r2SCAN run on Ba3LaZn4 [P4/mmm] finished: DOS(E_F) = 0.63 per eV per atom
r2SCAN run on Sc7S [Cmcm] finished: DOS(E_F) = 0.75 per eV per atom
r2SCAN run on CRh₆Zr₂ [Fm3̄m] finished: DOS(E_F) = 0.72 per eV per atom
r2SCAN run on InRhSc [Pnma] finished: DOS(E_F) = 0.37 per eV per atom
r2SCAN run on Ta3SnC2 [P63/mmc] finished: DOS(E_F) = 0.36 per eV per atom
r2SCAN run on V3FeCo4 [Amm2] finished: DOS(E_F) = 0.58 per eV per atom
r2SCAN run on Y2IrCuC [P4/mmm] finished: DOS(E_F) = 0.29 per eV per atom
r2SCAN run on Ti3PtZn2 [P4mm] finished: DOS(E_F) = 0.54 per eV per atom
r2SCAN run on IrLa₂PtZn₄ [Amm2] finished: DOS(E_F) = 0.45 per eV per atom
r2SCAN run on Ca₂Ga₇Mg₁₂ [P3̄] finished: DOS(E_F) = 0.34 per eV per atom
r2SCAN run on Ag₂AuCu [P4/nmm] finished: DOS(E_F) = 0.27 per eV per atom
r2SCAN run on BaHf₃N₄ [P6₃/mmc] finished: DOS(E_F) = 0.25 per eV per atom